Calculated properties

We ran r2SCAN on La₆Zn₂O₆Te₂Se₃ (I4̄m2) and found that its computed band gap is 1.90 eV. We ran r²SCAN+U on Ni₅Mn₂O₈ (nickel manganese oxide) (Immm) and found that its maximum local magnetic moment is 4.17 μ_B, its μ_0M_s is 0.47 T and its E(lowest non-FM order) − E(FM) is -85 meV per magnetic atom. We ran r2SCAN on YThSi₂ (yttrium thorium silicide) (P2₁/m) and found that its computed band gap is 0.00 eV. We ran PBEsol on Y₄Sc₃S₈ (yttrium scandium sulfide) (I4/mmm) and found that its formation energy from the elements is -2.10 eV/atom. We ran r2SCAN on a (1 1 1)-oriented surface of PrRu₂Si₂ (praseodymium ruthenium silicide) (Fddd) and found that its electron work function is 3.40 eV. We ran r2SCAN on Mg₂ZnBeTe₄ (magnesium zinc beryllium telluride) (I4̄) and found that its incompressibility is 45 GPa. We ran r2SCAN on CaZr20Nb6N27 (C2/m) and found that its G is 162 GPa and its Young's modulus E is 405 GPa. We ran HSE06 on a neutral O-site vacancy in Ga₂Al₄O₉ (gallium aluminum oxide) (P3c1) and found that its total magnetic moment change ΔM upon vacancy formation is 0.00 μ_B.